Calculated properties

Si(110) surface with all other surface sites capped by H, reaction SbH3(g) → SbH2* + H* (dissociative adsorption) at two top atoms that face each other across a trough (bare Si and bare Si), in-plane supercell area 1.25 nm²; HSE06-D3(BJ)//r²SCAN+rVV10 (remark: not checked against measurements); product energy referenced to the separated reactants: -2.91 eV
hydroxylated anatase-phase TiO2 (001), terminal OH site density 4.7 per nm², reaction O-H* + O-TiI3* → (O)2TiI2* + HI (later ligand exchange; following O-H* + TiI4 → O-TiI3* + HI; the grafted Ti is bonded to one O and one OH of the surface), in-plane supercell area 1.28 nm²; HSE06-D3(BJ)//r²SCAN+rVV10 (remark: not checked against measurements); overall reaction energy, products separated: 0.49 eV; energy of reaction to the adsorbed products (desorption not included): 0.06 eV; energy needed to release the adsorbed product into the gas phase: 0.43 eV
SiH2Cl2* dissociation into SiHCl2* and H* on Si-terminated TaSi2(10-12) with 7.9 preadsorbed Br atoms per nm², slab cell with a surface area of 1.53 nm²; r²SCAN+rVV10//rev-vdW-DF2 (remark: not checked against measurements; the surface itself rearranges; an adsorbed state may be short-lived; it may split as it lands; the layer rearranges into a higher form than its reference, and a lower one may exist; the layer has a lower arrangement that the search missed; may include a further rebuilding of the surface); reaction energy E_rxn, non-interacting separate adsorbates: 0.44 eV
Ni(CH2CHCH)* ⟶ Ni* + CH2CHCH* dissociation on the Al-terminated (10-11) facet of Ni2Al3; optB88-vdW//rev-vdW-DF2 (remark: this method puts whole depositions too far uphill); reaction energy E_rxn, non-interacting separate adsorbates: 0.13 eV
otherwise H-covered Si(001)-2×1, reaction Br* + H* → HBr(g) (recombinative desorption) at facing atoms of two dimer rows (Si-Br and Ge-H), 2.36 nm² cell; r²SCAN+rVV10 (remark: not checked against measurements); energy of reaction including desorption of the gaseous product: 2.98 eV
amorphous GeO2 network, reaction Ge-O + NH3 → Ge-NH2 + H-O of one molecule with one Ge-O bond, attack on Ge bonded to 4 O, cleaving one typical 1.77 Å bond to O that bridges 2 Ge at 113°; r²SCAN on r²SCAN+rVV10 geometries (remark: the same calculation in r2SCAN+rVV10 missed its lab check on reaction energies; a learned potential made the glass; other bonds change too; the attacked bond doesn't fully break); energy of the product minus that of the free molecule plus the empty glass: 0.53 eV
the reaction ZrI4* + AlH2* → AlH2I* + ZrI3* on Al-terminated D023-ZrAl3(110); optB88-vdW//rev-vdW-DF2 (remark: this method puts whole depositions too far uphill); reaction energy E_rxn, non-interacting separate adsorbates: 0.01 eV
the reaction H2O* + F* → HF* + OH* on Pt(111); optB88-vdW//rev-vdW-DF2 (remark: not checked against measurements); reaction energy E_rxn, non-interacting separate adsorbates: 0.13 eV